First-principles data

Task: estimate the optB88-vdW result for tetragonal PtAl4Si in #123.
Answer: cell volume per atom 18 Å³/atom

Task: estimate the r²SCAN+rVV10 result for trigonal C3Ge2Si in #156.
Answer: cell volume per atom 11 Å³/atom

Task: estimate the DFT-PBEsol result for cubic ScPdNiIn in #216.
Answer: cell volume per atom 16 Å³/atom

Task: estimate the r²SCAN+rVV10 result for BeCu2GeSe2S2 in C2.
Answer: cell volume per atom 18 Å³/atom

Q: What does PET-OMAD-S (machine-learned potential) give for rhombohedral Ni3C ((10-10)-plane biaxial strain: -1%)?
A: The cell volume per atom is 9 Å³/atom.

Task: estimate the PET-MAD-S 1.6 (machine-learned potential) result for Ag2ZnSnS4 in I-42m.
Answer: cell volume per atom 23 Å³/atom

Task: estimate the r²SCAN+rVV10 result for PbHgSeTe in P-6m2.
Answer: cell volume per atom 38 Å³/atom

Task: estimate the vdW-DF-C09 result for trigonal Nb4CN in #164.
Answer: cell volume per atom 14 Å³/atom